Computed values

Formula & Space group & Method & Y 4d contribution to N(E$_{F}$) in states per eV per Y atom & Ni 3d contribution to N(E$_{F}$) in states per eV per Ni atom & Ru 4d contribution to N(E$_{F}$) in states per eV per Ru atom & Ge 4s contribution to N(E$_{F}$) in states per eV per Ge atom & Ge 4p contribution to N(E$_{F}$) in states per eV per Ge atom \\
\hline
Y$_{2}$Ni$_{3}$RuGe$_{4}$ & P-4m2 & r²SCAN & 0.47 & 0.30 & 0.52 & 0.031 & 0.19 \\